Calculated properties

Compound, Space group, Theory, Result
BaAlSn intermetallic, "P6₃/mmc, no. 194", r2SCAN, bare intraband plasma frequency ħω_p 2.57 eV; lowest bare plasma energy over all polarisations 2.40 eV; lowest plasmon frequency 10.76 eV; fraction of incident sunlight absorbed by an opaque specimen 57 %; T_vis of a 10 nm film 27 %; width of the hyperbolic frequency range 0.00 eV
LaMg6Ag4, P-6m2, r2SCAN, bare intraband plasma frequency ħω_p 4.69 eV; lowest bare plasma energy over all polarisations 4.04 eV; lowest plasmon frequency 9.71 eV; −Re(ε)/Im(ε) at a wavelength of 633 nm 1.2; fraction of incident sunlight absorbed by an opaque specimen 27 %; T_vis of a 10 nm film 38 %
YCr₂Si₂C, "P4/mmm, no. 123", r2SCAN, bare intraband plasma frequency ħω_p 2.58 eV; lowest bare plasma energy over all polarisations 2.30 eV; lowest plasmon frequency 17.79 eV; fraction of incident sunlight absorbed by an opaque specimen 48 %; T_vis of a 10 nm film 26 %; width of the hyperbolic frequency range 0.00 eV
NbPt₄Be₃ intermetallic, "P4/mmm, no. 123", r2SCAN, bare intraband plasma frequency ħω_p 5.62 eV; lowest bare plasma energy over all polarisations 4.97 eV; lowest plasmon frequency 23.98 eV; −Re(ε)/Im(ε) at a wavelength of 633 nm 0.10; fraction of incident sunlight absorbed by an opaque specimen 40 %; T_vis of a 10 nm film 21 %